First-principles data

[HSE06 with spin–orbit coupling] Sr₂NBr (R3̄m), CB electrons: absolute Seebeck coefficient S(T = 300 K) at doping level N = 1e+18 cm⁻³ = -466 μV K⁻¹, absolute Seebeck coefficient S(T = 300 K) at doping level N = 1e+19 cm⁻³ = -286 μV K⁻¹, absolute Seebeck coefficient S(T = 300 K) at doping level N = 1e+20 cm⁻³ = -141 μV K⁻¹, absolute Seebeck coefficient S(T = 300 K) at doping level N = 1e+21 cm⁻³ = -40 μV K⁻¹
[r2SCAN] Sr₂Ti₆O₁₁N₂ (Cm) (remark: signs depend on the cell's orientation): piezoelectric coefficient e31 = 0.13 C m⁻², piezoelectric coefficient e32 = 0.30 C m⁻², piezoelectric coefficient e33 = 0.17 C m⁻², piezoelectric coefficient e35 = -0.59 C m⁻²